According to PBEsol, a ThSb2(100) slab (P4/nmm, no. 129) (4.4 Å thick film) has a N(E) within ~0.2 eV of E_F of 0.532 states/eV per atom. According to r²SCAN, a FeSb2(010) slab (Pnnm, no. 58) (12.9 Å thick film) (remark: doubtful) has a surface formation energy of 1.10 J/m².